First-principles data

formula & space group & system & theory & remark & result \\
\hline
IrRh4 & - & slab model of the (110) surface, ~8 Å slab cut parallel to {210} of the cubic parent structure, with Co occupying the outermost Rh sites & PBEsol & - & magnetization M 0.45 Bohr magnetons per atom \\
KAuCl2(100) & C2/m & 12.2 Å thick layer & WC & doubtful: it includes the strain energy of another functional's geometry & surface formation energy 0.06 J/m² \\
TiAu3Zn2 & P4/mmm & (110) surface, 10.8 Å film & WC & doubtful: it includes the strain energy of another functional's geometry & surface formation energy 1.57 J/m² \\
Zr4HfWPd2Si8 & Cm & - & r²SCAN & - & heat of formation -0.56 eV atom⁻¹ \\
Rb2CrH5 & P4/mmm & neutral chromium monovacancy, 32-atom cell, chemical potentials of the pure elements & HSE06 & not the ground state; doubtful: it includes the strain energy of another functional's geometry & energy of formation 1.48 eV \\
InAl5P6 & C222 & neutral phosphorus monovacancy (next to 4 Al), 24-atom cell, chemical potentials of the pure elements & PBEsol & - & energy of formation 4.05 eV \\
Ti2TaB6 & P6/mmm & substitutional phosphorus on the boron site, substituted fraction x = 1/18 & r²SCAN & - & DOS near EF (about ±0.4 eV) 0.268 states/eV per atom \\
hexagonal perovskite BaNiO3 & - & substitutional scandium on the barium site, substituted fraction x = 1/6 & BEEF-vdW & - & total magnetic moment per cell 0.999 Bohr magnetons; maximum site-projected spin moment 0.703 Bohr magnetons \\
Pd2NiPt3Si4 & Amm2 & - & PET-OMat-S (machine-learned potential) & - & Voigt–Reuss–Hill shear modulus 35.47 GPa; E_VRH 99.71 GPa; maximum zone-centre vibrational frequency of the computational cell 410.8 cm^-1; enthalpy of mixing ΔH_mix from the P4/mbm end members PdNi2Si2 and PdPt2Si2 15.97 meV/atom; Voigt-Reuss-Hill Poisson ratio ν_VRH 0.406; longitudinal sound velocity vl (polycrystalline) 4.436 km/s \\
CaMgZn2Al & I-4m2 & neutral aluminum monovacancy, 25 atoms per supercell & PBEsol & - & DOS near EF (about ±0.4 eV) 0.492 states/eV per atom \\
NbCoTe2 & P3m1 & freestanding sheet, 2L & r2SCAN+D3(BJ) & - & mean nearest-neighbour (NN) spacing 2.495 Å; thickness t measured between outermost atomic centres 10.55 Å; mean interlayer distance 6.875 Å \\
Ga3AlPSb3 & Pmm2 & - & HISS+SOC & - & theoretical widest band gap in the vicinity of the Fermi level 0.816 eV; theoretical gap between the highest occupied and lowest unoccupied levels 0.816 eV \\
Ca2BiF & P21/c & (001) surface, 13.8 Å film & r²SCAN & - & surface formation energy 0.44 J/m² \\
Pb3SSeTe(100) & C2/m & 6.5 Å thick layer & MS-B86bl & - & electron affinity (EA) 4.14 eV \\
WInO4 & Cmmm & - & PBEsol & without LO-TO splitting & highest optical phonon frequency at Γ 786 cm^-1 \\
ordered BiSbSe1.5Te1.5 & - & neutral antimony antisite on the tellurium site (6-fold site) in a sheet, 20-atom cell, chemical potentials of the pure elements & PBEsol & doubtful & energy of formation 1.19 eV \\
RbAuC2 & P4/mmm & substitutional barium on the rubidium site, substituted fraction x = 1/8 & HSE06 & - & theoretical widest band gap in the vicinity of the Fermi level 2.788 eV; theoretical gap between the highest occupied and lowest unoccupied levels 0.000 eV \\
Fe13Ga3 & Amm2 & substitutional germanium on the gallium site (next to 12 Fe and 2 Ga), substituted fraction x = 1/6 & r²SCAN & - & DOS near EF (about ±0.4 eV) 0.517 states/eV per atom; electron spin polarization in an energy window around EF -36.37 %; total magnetic moment per cell 67.59 Bohr magnetons; maximum site-projected spin moment 2.808 Bohr magnetons \\
AgCuZnGeTe4 & I-4 & substitutional gallium on the zinc site, substituted fraction x = 1/5 & r²SCAN & - & lattice parameter a 6.155 Å; unit-cell edge length c 12.28 Å; average bond length at the dopant site (4 nearest neighbors) 2.687 Å; relative change in mean atomic volume 0.715 % \\
ordered PtS1.5Se0.5 & P3m1 & neutral selenium antisite on the sulfur site (site 3 of 6), 36-atom cell, chemical potentials of the pure elements & r2SCAN+SOC & doubtful: it includes the strain energy of another functional's geometry & energy of formation 0.09 eV \\
PtCu4Ag & C2/m & - & EAM (force field) & doubtful: it relaxed to a cell whose proportions differ from the given one's by over 8% & B0 108 GPa \\
ordered CuS0.5Te0.5 & I-42d & - & BEEF-vdW & - & V/N 21.9 A^3/atom \\
HfNbIn & I4mm & (110) surface, 12.5 Å film & HSE06 & doubtful: it includes the strain energy of another functional's geometry & surface formation energy 1.88 J/m² \\
Ru3Rh2CoAl6 & C2/m & substitutional silver on the ruthenium site (site 1 of 2), substituted fraction x = 1/6 & SOGGA & - & DOS near EF (about ±0.4 eV) 0.276 states/eV per atom \\